Calculations on the Al-terminated NiAl(100) slab with one Sb atom substituted for Al in its uppermost atomic plane with rev-vdW-DF2 (remark: this method missed its lab check on pure metals; run without spin, though it may be magnetic; metastable, as the impurity lies lower away from the site) yield a segregation energy (from the like site 5.7 Å deep, negative if this site is favored) of -2.35 eV. With DFT-r2SCAN, we obtain for V substituting for Si at an intrinsic stacking fault (ISF) on (111) in elemental silicon [Fd-3m, cubic] (defect charge of +1) (remark: not checked against measurements; the charge may not stay on the guest; the cell has no gap, so the charge may not stay on the guest) a segregation energy (on the site nearest the fault plane, negative if bound) of 0.023 eV and a segregation energy (on the lowest site near the fault, negative if bound) of 0.005 eV. Calculations on Ca substituting for Au at the (111) coherent twin boundary in gold [Fm-3m, cubic] with RPBE on rescaled r2SCAN geometries (VASP) (remark: not checked against measurements) yield a segregation energy (on the site nearest the fault plane, negative if bound) of -0.026 eV and a segregation energy (on the lowest site near the fault, negative if bound) of -0.023 eV.